| crystal | symmetry | system | functional | remark | isotropic ⁹¹Zr HFCC [MHz] |
|---|---|---|---|---|---|
| monoclinic ZrO2 | P21/c | Cd on Zr's site, charge -1, spin 1/2, about C1 symmetry, nucleus: Zr with 7 O at 2.10 to 2.17 Å, 2.1 Å from the atom with the most spin | HSE06 | this charge is never the stable one; the isotropic part is numerically unsure by about 3 MHz; the isotropic part lacks core polarization | 12.8 |
| HZO (HfZrO4) | Pc, no. 7 | Ag-for-Hf substitution (AgHf), polar orthorhombic phase, Hf and Zr in alternate (001) planes, charge 0, spin 1/2, about C1 symmetry, nucleus: Zr with 7 O at 2.09 to 2.26 Å, 2.09 Å from the atom with the most spin | r2SCAN on HSE06 geometries | hardly checked against measurements for such a metal; the isotropic part is numerically unsure by about 3 MHz; the isotropic part lacks core polarization; in a test radical the isotropic part was over 25% off the all-electron value | 8.38 |